Calculated properties

formula	functional	remark	result
bilayer with PtSeS on top of PbFI	r2SCAN+rVV10 with HSE06 band edges	-	electron barrier from the lower sheet into the upper -0.367 eV
film of P2_1/m Ir4Si5(001) on I-42d ZnGeAs2(100)	r2SCAN+rVV10	this method failed a lab check: work of separation	work of separation 1.93 J/m²